Computed values

## monoclinic Ga₂O₃, zirconium dopant on a gallium site adjacent to a zinc dopant on a gallium site (Zr_Ga–Zn_Ga), ground-state configuration in each charge state
DFT-HSE06 results
remark: its two charges lie on unlike sites or axes; not checked against measurements
trap level Et − Ev (+/0): 0.61 eV
pressure coefficient of ε(+1/0) − EV: 0 meV/GPa
pressure coefficient of the depth of the (+1/0) charge transition level below the conduction band edge: 47 meV/GPa

## HfZrO₄ in Cmmm, platinum dopant on a zirconium site (Pt_Zr)
DD-RSH-CAM results
remark: spin-orbit coupling matters here, and is left out; less sure for a partly filled d or f shell
trap level Et − Ev (2+/0): 1.35 eV
trap depth Ec − Et (2+/0): 5.17 eV
trap level Et − Ev (2-/4-): 4.91 eV
trap depth Ec − Et (2-/4-): 1.61 eV

## diamond cubic Si in Fd-3m, B on Si's site next to Ga on Si's site, net spin 0 μB at charge 0 and 1 μB at charge -1
DFT-HSE06 results
remark: the spin is unsure
trap level Et − Ev (0/-): 0.23 eV
trap depth Ec − Et (0/-): 0.91 eV

## wurtzite AlN in P63mc, interstitial N, net spin 1 μB at charge 0 and 0 μB at charge -1
DFT-HSE06 results
trap level Et − Ev (0/-): 2.70 eV
trap depth Ec − Et (0/-): 2.89 eV